First-principles data

Compound, System, Method, Remark, Result
splitting of Mo(CH2CHCHCH2)3* into Mo(CH2CHCHCH2)2* and CH2CHCHCH2* on the (110) face of molybdenum with preadsorbed oxygen at 11.4 × 10¹⁴ cm⁻², slab area 1.75 × 10⁻¹⁴ cm² per cell, harmonic transition-state theory on RPBE//rev-vdW-DF2, "the layer has a lower arrangement that the search missed; the barrier may be far too high, as the path may not begin at the reactant's lowest pose; the layer rearranges into a higher form than its reference, and a lower one may exist; only an estimate, as no saddle converged; may be too fast, as any rise to the separated fragments isn't counted", log10 of the forward rate constant in s⁻¹ (200 °C) -7.5; log10 of the forward rate constant in s⁻¹ (300 °C) -3.8; log10 of the forward rate constant in s⁻¹ (400 °C) -1.2
reaction of adsorbed cyclo[CCCH2CH2CHCHCH2CH2] with adsorbed O to adsorbed cyclo[CCCH2CH2CCHCH2CH2] and OH on Ir(100), -, harmonic transition-state theory on optB88-vdW//rev-vdW-DF2, the same calculation in rev-vdW-DF2 missed its lab check on barriers, "log10 of the forward rate constant in s⁻¹ (200 °C, per site at unit coverages) 2.4; log10 of the forward rate constant in s⁻¹ (300 °C, per site at unit coverages) 4.3; log10 of the forward rate constant in s⁻¹ (400 °C, per site at unit coverages) 5.5; log10 of the backward rate constant in s⁻¹ (300 °C, per site at unit coverages) 0.5"
the reaction (Cp)* → cyclo[CCHCHCHCH]* + H* on Rh(100), -, harmonic transition-state theory on RPBE//rev-vdW-DF2, -, "log10 of the forward rate constant in s⁻¹ (200 °C) -0.4; log10 of the forward rate constant in s⁻¹ (300 °C) 1.9; log10 of the forward rate constant in s⁻¹ (400 °C) 3.6; log10 of the backward rate constant in s⁻¹ (300 °C, per site at unit coverages) 8.2"
CH3C(CH3)CH3(a) → CH3C(CH2)CH3(a) + H(a) on Si-terminated t-WSi2(112) predosed to a coverage of 7.2 N atoms/nm², slab area 1.24 × 10⁻¹⁴ cm² per cell, harmonic transition-state theory on rev-vdW-DF2, this method missed its lab check on clean surfaces' barriers; the surface itself rearranges, "log10 of the forward rate constant in s⁻¹ (200 °C) -3.8; log10 of the forward rate constant in s⁻¹ (300 °C) -0.9; log10 of the forward rate constant in s⁻¹ (400 °C) 1.2; log10 of the backward rate constant in s⁻¹ (300 °C, per site at unit coverages) 2.0"
Ru(acac)2(CO)2* → Ru(acac)(CO)2* + acac* (acac = acetylacetonate) on Ru(10-15) with a preadsorbed O layer of 5.9 per nm², "1.69 nm² cell, acac: acetylacetonate", harmonic transition-state theory on RPBE//rev-vdW-DF2, "the layer rearranges into a higher form than its reference, and a lower one may exist; the search may have missed a lower arrangement of the layer; DFT didn't follow the whole path; may be too fast, as any rise to the separated fragments isn't counted; the reactant is unbound in this method, so this means little", log10 of the forward rate constant in s⁻¹ (200 °C) 3.0; log10 of the forward rate constant in s⁻¹ (300 °C) 4.9; log10 of the forward rate constant in s⁻¹ (400 °C) 6.3
reaction Ru(EtCp)2* → Ru(EtCp)* + (EtCp)* on Al-terminated RuAl(100) precovered with 1.9 CH3CH(CH2)CH3 per nm², slab area 1.61 × 10⁻¹⁴ cm² per cell, harmonic transition-state theory on RPBE//rev-vdW-DF2, "the path may rise further; only an estimate, as no saddle converged; may be too fast, as any rise to the separated fragments isn't counted; the reactant is unbound in this method, so this means little", log10 of the forward rate constant in s⁻¹ (200 °C) -25.5; log10 of the forward rate constant in s⁻¹ (300 °C) -19.0; log10 of the forward rate constant in s⁻¹ (400 °C) -14.3
formation of NH2* and H* from NH3* on the Al/Ni-terminated NiAl(110) slab with NH preadsorbed at a surface density of 6.4 nm⁻², slab area 0.94 × 10⁻¹⁴ cm² per cell, harmonic transition-state theory on optB88-vdW//rev-vdW-DF2, the same calculation in rev-vdW-DF2 missed its lab check on clean surfaces' barriers; the surface itself rearranges, log10 of the forward rate constant in s⁻¹ (200 °C) 4.2; log10 of the forward rate constant in s⁻¹ (300 °C) 5.7; log10 of the forward rate constant in s⁻¹ (400 °C) 6.8